Se2S [C2] by PBE0 (remark: doubtful: it includes the strain energy of another functional's geometry) => enthalpy of mixing ΔH$_{mix}$ with respect to pure P3121 selenium and P3121 sulfur 35.42 meV/atom